Benchmark for Cs2CoCl4 (Pnma)

Density: calculated: r2SCAN+U+rVV10 3.44 g/cm³; DFT-r2SCAN 3.31 g/cm³ | measured: 3.34 g/cm³ (K2SO4 type, electron diffraction)
Bulk modulus: calculated: r2SCAN+U+rVV10 16.3 GPa | measured: 17 GPa